Simulation summary

compound; theory; remark; electron barrier [eV]; hole barrier [eV]
Si(100)/NiSi2 interface, with Bi segregated at the interface; r2SCAN with HSE06 band edges; this method failed its lab check; -0.05; 1.17